DFT results

* an O vacancy near the interface of amorphous HfO2 on amorphous InGa3Zn2O8, 6.3 Å into the amorphous InGa3Zn2O8 from interface 1: TASK (remark: one site in one model; a nearby site is lower; a lower state of another sort isn't counted; a lower structure may be missing; the same calculation in HSE06 missed its lab check) thermodynamic charge-state transition energy (+2/0) measured from the valence band top of amorphous InGa3Zn2O8 1.38 eV
* interstitial H near the interface of amorphous Al2O3 on amorphous InGa3Zn2O8, 4.0 Å into the amorphous InGa3Zn2O8 from interface 1, bonded to 1 O at charge +1, bonded to 1 Ga + 1 Zn at charge -1: TASK (remark: one site in one model; a metastable level in HSE06; the glass itself may hold the carrier; includes a wider rearrangement of the stack; the same calculation in HSE06 missed its lab check) thermodynamic charge-state transition energy (0/-1) measured from the valence band top of amorphous InGa3Zn2O8 0.02 eV